Calculated properties

1. 1.0×10²¹ cm⁻³ Te-doped SiC (polytype 4H, P63mc, Si-site dopant fraction 2.08%), periodic array of neutral dopants, site beside 4 C (hexagonal), at the undoped r2SCAN lattice, site symmetry 3m, no spin-orbit coupling: TASK on r2SCAN geometries (remark: not checked against measurements; another form is close in energy, and other methods may prefer it; one dopant per cell can't show mixed charge states) ratio of free-carrier concentration in the host bands to dopant concentration 0.00